DFT results

Within optB88-vdW, a (001)-oriented NaAlSe$_{2}$ surface (C2/m, No. 12) (t$_{film}$ = 16.9 Å) is found to have a theoretical energy gap of 2.53 eV.

A (100)-oriented slab of Ta$_{4}$Mo (film thickness ~11 Å, {210}-oriented with respect to the parent cubic axes, Zr in place of the outermost Ta) was studied in HSE06, where its theoretical energy gap equals 0.00 eV.

Within HSE06, a (101)-oriented MoCr$_{8}$ surface (I4/mmm, No. 139) (t$_{film}$ = 8.1 Å) is found to have a theoretical energy gap of 0.00 eV.

TiNi$_{2}$Al$_{5}$ (I4/mmm, No. 139) was studied in rMS-RPBEl, where its theoretical energy gap equals 0.00 eV.

A (10-10)-oriented slab of Cs$_{2}$LaAgI$_{6}$ (ca. 7 Å thick, outermost iodine exchanged for bromine) was studied in PBEsol, where its theoretical energy gap equals 2.87 eV.

Within r2SCAN, the (110) surface of AgIn2Sn2 (I4mm) (11.5 Å film) is found to have a theoretical energy gap of 0.00 eV.

A two-dimensional (2D) nanosheet of In2SSeTe (Cm) (thickness of 3 layers) was studied in rVV10, where its theoretical energy gap equals 0.00 eV.

LaSiO$_{3}$F (P-62m, No. 189) was studied in HSE06, where its theoretical energy gap equals 5.28 eV.

Within PBEsol, a (110)-oriented LaAuSn surface (F-43m, No. 216) (t$_{film}$ = 12.2 Å) is found to have a theoretical energy gap of 0.00 eV.

Within HSE06, a (001)-oriented BaCu$_{2}$HfSe$_{4}$ surface (I222, No. 23) (t$_{film}$ = 8.5 Å) is found to have a theoretical energy gap of 3.05 eV.

CdZn$_{2}$S$_{3}$ (Cm, No. 8) was studied in r2SCAN, where its theoretical energy gap equals 2.08 eV.

The (100) surface of Ta2RuPt (I4/mmm) (4.0 Å film) was studied in HSE06, where its theoretical energy gap equals 0.00 eV.

Within PBE0, AgCdHgAlS$_{4}$ (Ama2, No. 40) is found to have a theoretical energy gap of 2.46 eV.

a (110)-oriented Pt$_{3}$Cu$_{2}$ surface (P4/m, No. 83) (t$_{film}$ = 4.3 Å) was studied in HSE06, where its theoretical energy gap equals 0.00 eV.

CaS$_{2}$C$_{2}$O$_{6}$F$_{6}$ (R-3, No. 148) was studied in LDA (remark: doubtful: it relaxed to a cell whose proportions differ from the given one's by over 8%), where its theoretical energy gap equals 6.69 eV.

Sr10TeSSe8 (Cmmm) was studied in HSE06, where its theoretical energy gap equals 3.02 eV.

Within r2SCAN+SOC, RuCu$_{5}$ (C2/m, No. 12) is found to have a theoretical energy gap of 0.00 eV.

Within r2SCAN, a (100)-oriented Ta$_{2}$NbGe$_{2}$ surface (P4/mbm, No. 127) (t$_{film}$ = 6.8 Å) is found to have a theoretical energy gap of 0.00 eV.

Ta$_{8}$Nb$_{2}$MoW (I4/mmm, No. 139) was studied in r2SCAN, where its theoretical energy gap equals 0.00 eV.

MgCd$_{2}$Hf$_{3}$N$_{6}$ (P31m, No. 157) was studied in N12-SX, where its theoretical energy gap equals 3.01 eV.

Within HSE06, the (100) surface of BaScP (P4/nmm) (10.5 Å film) is found to have a theoretical energy gap of 0.00 eV.

Within BEEF-vdW, cesium hexabromotungstate(IV) (Fm-3m, No. 225) is found to have a theoretical energy gap of 0.00 eV.

Within LDA, La$_{4}$PSb$_{3}$ (Cmmm, No. 65) is found to have a theoretical energy gap of 0.00 eV.

Within HSE06, strontium arsenide (Immm, No. 71) is found to have a theoretical energy gap of 0.70 eV.